HSE06 on r2SCAN geometries gives a Zn atom (bonded to 4 O at 1.92 to 2.01 Å) in amorphous 1:3:6 indium-gallium-zinc oxide (defect-free, quenched sample 4) (remark: such values missed their lab check; a learned potential made the glass) a quadrupole coupling C_Q of ⁶⁷Zn of -17.1 MHz.

DFT-LDA predicts that wurtzite ZnO with Ca on 16.7% of the cation sites (stress-free, one quasi-random Zn40Ca8O48 cell, single domain) (remark: not checked against measurements) has a piezoelectric constant e33 of 1.59 C/m², a piezoelectric constant e31 of -0.67 C/m², a piezoelectric constant e15 of -0.47 C/m² and a piezoelectric constant e31,f of a clamped film of -1.76 C/m².

LAK on r2SCAN geometries predicts that a Ga atom (bonded to 4 O at 1.82 to 1.92 Å) in amorphous 4:1:1 indium-gallium-zinc oxide (defect-free, quenched sample 3) (remark: such values missed their lab check; a learned potential made the glass) has a quadrupole coupling C_Q of ⁷¹Ga of -13.6 MHz.

r2SCAN+rVV10 predicts that the reaction Si-O + HCl → Si-Cl + H-O of one molecule with one Si-O bond in fluorine-doped silicate glass (SiOF) with 7 at% F (Si36F8O68 supercell) (at one 1.62 Å bond picked for a low transition state, with the attacked Si bonded to 4 O, and the leaving O to 2 Si at an angle of 131° to the bond) (remark: this method missed its lab check on reaction energies; the glass is a bond-switching model) has a free energy of reaction (each gas at 1 bar, 25 °C) of 1.26 eV, a free energy of reaction (each gas at 1 bar, 400 °C) of 1.82 eV and a free energy of reaction (each gas at 1 bar, 900 °C) of 2.54 eV.

LAK on r2SCAN geometries predicts that a Zn atom (bonded to 4 O; 3.60 Å from the defect) at interstitial H (charge -1; as a hydroxyl; nearest metals Ga at 2.4 Å, Zn at 2.5 Å, Ga at 2.5 Å, Zn at 2.7 Å and Zn at 2.8 Å) in a-InGaZnO4 model prepared by cooling at 3 K/ps (remark: such values missed their lab check; a learned potential made the glass; it may ionize in a larger cell; metals trap two of the electrons, and in HSE06 such forms are almost never as stable as charge +1; includes a lasting rearrangement of the glass) has a quadrupole coupling C_Q of ⁶⁷Zn of 12.4 MHz.

RPBE//rev-vdW-DF2 gives the iridium adatom on Ir(111) with preadsorbed silicon at an areal density of 16.5 Si atoms/nm² (1.03 nm² cell) (remark: the same calculation in rev-vdW-DF2 missed its lab check on clean surfaces; the surface itself rearranges; the layer has a lower arrangement that the search missed; the layer is metastable) a formation energy (against Ir(s)) of -0.97 eV and a change in adsorption energy from the clean surface (positive if weaker) of -2.68 eV.

r2SCAN+rVV10 gives the reaction Si-H + HF → Si-F + H2 of one molecule with one Si-H bond in hydrogenated amorphous SiCN with 21 atomic percent hydrogen (simulated as Si46N32C26H28) (at one 1.49 Å bond picked as typical, with the attacked Si bonded to H at 1.49, N at 1.87, C at 1.88 and C at 1.98 Å, and the leaving H to 1 Si) (remark: not checked against measurements; the glass is a bond-switching model; this glass's gap and easiest reactions may be those of defects) an energy of the molecule beside the bond before it reacts (relative to the free gas and the empty glass) of -0.50 eV.

r2SCAN meta-GGA gives a Br_i center in wolfram (W) [Im-3m, No. 229] (most stable site, Br next to 5 W, host W displaced off the lattice sites, Br taken from HBr with release of H2) (remark: not checked against measurements; the small cell strains the interstitial, raising its energy) a solution energy (without zero-point energy) of 12.00 eV and a solution energy (with zero-point energy) of 12.03 eV.

r2SCAN+rVV10 gives ferroelectric orthorhombic (Pca2_1) Hf0.5Zr0.5O2(001) sandwiched between RhAl(110) electrodes under short-circuit conditions (8 cation planes thick, ordered alloy, CsCl-type RhAl strained to fit the film, abrupt single-domain model, polarization counted from cubic fluorite, polarized from bottom to top, with one O moved from the film's outermost layer into the electrode at the top interface, one per 79 Å², neutral cell, planes counted from the interface that the polarization points away from) (remark: not checked against measurements; an electrode reconstructed; the defect is spread over several sites) a defect-induced band shift relative to the Fermi level in cation plane 7 of -0.22 eV and a defect-induced band shift relative to the Fermi level in cation plane 8 of -0.15 eV.

ωB97M-V/SMD//B3LYP-D4 with 12 explicit outer waters predicts that the proton-coupled electron transfer [VO2(H2O)4]⁺ + e⁻ + H⁺ → [VO(OH)(H2O)4]⁺ in water (remark: the method's mean absolute error on like measurements is 0.19 V) has a standard reduction potential vs SHE of 1.14 V.

r2SCAN meta-GGA predicts that an O atom (bonded to 3 Ga; 3.82 Å from the defect) at interstitial H (charge +1; as a hydroxyl; nearest metals Ga at 2.4 Å, Ga at 2.5 Å, Ga at 2.6 Å, Ga at 2.6 Å and Ga at 2.7 Å) in Ga2O3 with an amorphous structure (remark: not checked against measurements; a learned potential made the glass; without the cell's charged background, about 0.2 eV higher per unit of positive charge; with the core hole its sign may differ) has an initial-state O 1s binding-energy shift (relative to its element's mean in the defect-free film) of 0.17 eV and an initial-state O 1s binding-energy shift (relative to the same atom without the defect) of 0.12 eV.

PBE0-D3(BJ)//ωB97X-D3(BJ) gives the gas-phase silylation YCl3 + SiH4 → Y(SiH3)Cl2 + HCl (remark: not checked against measurements; the saddle lies below the separated products) an activation enthalpy at 298 K (from separated reactants, singlet path) of 141.8 kJ/mol.

r2SCAN+rVV10 predicts that Cu(100) + 15.8 Br/nm² (adsorbed on the bare surface) (1.01 nm² cell) (remark: a rebuilt layer, which a real surface needn't reach; from a provisional projection) has a mean Br-Cu ICOHP (added Br bonded to 3 Cu) of -1.50 eV and a mean Br-Cu bond order ICOBI (added Br bonded to 3 Cu) of 0.22.

rev-vdW-DF2 predicts that *Ta(NH3)Cl4 → *Ta(HCl)(NH2)Cl3 on ε-TaN(10-11) (N-terminated) (remark: this method missed its lab check; only an estimate, as no saddle converged; further bonds break past the saddle) has an activation barrier from the adsorbed reactant of 1.85 eV.

rev-vdW-DF2 predicts that the reaction Ni(acac)2* → Ni(CH3C(O)CC(CH3)O)(acac)* + H* on Al/Ni-terminated NiAl(110) precovered with 7.3 CH3 per nm² (1.64 nm² cell, acac: acetylacetonate) (remark: this method missed its lab check on clean surfaces' barriers; it binds differently on the clean surface) has an energy of the transition state less that on the clean surface, both relative to the gas of 1.23 eV.

transition-state theory on optB88-vdW//r2SCAN+rVV10 predicts that the reaction AlMe3 → AlMe2* + Me* (AlMe3 = trimethylaluminium) at a full inhibitor layer of bis(dimethylamino)dimethylsilane (bound by SiMe2(NMe2)2 + H* → SiC4H12N* + C2H7N; 1.8 per nm²) on amorphous Al2O3 with 7.2 OH per 100 Å² of surface (1.11 nm² cell, gas at 10 Pa) (remark: not checked against measurements; from a constrained structure, not a true saddle; one patch of a glass that a learned potential made; the product can fall back, so it assumes a further step that takes 1 s; the slab has a lower form; the true top may be higher; with estimated vibrations) has a log10 of the net rate per site in s⁻¹, ignoring competing reactions (150 °C) of -10.8, a log10 of the net rate per site in s⁻¹, ignoring competing reactions (250 °C) of -8.8 and a log10 of the net rate per site in s⁻¹, ignoring competing reactions (350 °C) of -9.3.